First-principles data

Formula & Space group & Case & Theory & Lowest optical phonon at the zone centre (negative if imaginary) [cm⁻¹] & Mean electronic relative permittivity & Long-wavelength refractive index (mean over directions) \\
\hline
orthorhombic CdZnI$_{4}$ & P222$_{1}$ & at the lattice parameters of ZnCdAt$_{4}$ & DFT (PBEsol) & 17.47 & 4.242 & 2.059 \\